Calculated properties

r2SCAN meta-GGA predicts that In₂Tl (space group P6/mmm, no. 191) (keeping the TlBi₂ lattice) has a calculated band gap of 0.00 eV. optB88-vdW gives CuMg₃O₄ (space group Pm3̄m, no. 221) ((001) in-plane biaxial strain of +0.5%) a calculated band gap of 0.00 eV. HSE06@PBE gives Ga3SeS2 (space group C2/m) (+0.8% biaxial strain in the (010) plane) a calculated band gap of 2.02 eV. HSE06 hybrid DFT gives ZnMgSi₂N₄ (space group Pc, no. 7) a calculated band gap of 5.00 eV. HSE06@PBE gives Cs₂Te₃ (space group Cmc2₁, no. 36) a calculated band gap of 0.96 eV. HSE06@PBE gives h-BN (space group P63/mmc) (-2% uniaxial strain along [11-20]) a calculated band gap of 4.86 eV. Measurements on unstrained BN (hexagonal, P63/mmc) find a band gap of 5.95 eV (single crystal, direct, estimated from experiment). DFT-LDA gives VTaS₂ (space group R3̄m, no. 166) a calculated band gap of 0.00 eV. GW (G0W0@PBE) gives anatase-type tin dioxide a calculated band gap of 2.69 eV. Experiment gives SnO2 (phase not stated) a band gap of 3.6 eV (bulk, approximate). PBE+D3(BJ) gives Ag2PNS4 (space group Cm) (+1.6% biaxial strain in the (001) plane) a calculated band gap of 0.00 eV. DFT (PBEsol) predicts that WZr₂SiO₈ (space group R3m, no. 160) (+2.25% uniaxial deformation along [0001]) has a calculated band gap of 0.00 eV. DFT (PBE) predicts that Heusler Co₂MnSi (space group Fm3̄m, no. 225) has a calculated band gap of 0.00 eV. When Co2MnSi (Fm-3m) is measured, the band gap is 0 eV (full-Heusler, metallic, no gap). HSE06@PBE gives AlGa₂In₂As₅ (space group F222, no. 22) (Imm2 ordering, 0% unlike pairs) a calculated band gap of 0.89 eV.